First-principles data

compound & symmetry & case & theory & remark & ΔE_sub [eV] \\
\hline
ordered Mg0.25Cd0.5Zn0.25Te & Pmm2 & Be replacing Mg (Be_Mg), substituted fraction x = 1/4 & r2SCAN+rVV10 & - & 1.3 \\
AgBC4N4 & P-43m & Ga replacing B (Ga_B), substituted fraction x = 1/4 & r2SCAN+rVV10 & - & 1.2 \\
CuO & P42/mmc & Ag substituting for Cu, 1 in 16 & BEEF-vdW & doubtful: it includes the strain energy of another functional's geometry & 1.0 \\
A15 V3Ge & Pm-3n & Be substituting for Ge, 1 in 8 & r2SCAN+SOC & doubtful: it includes the strain energy of another functional's geometry & 1.8 \\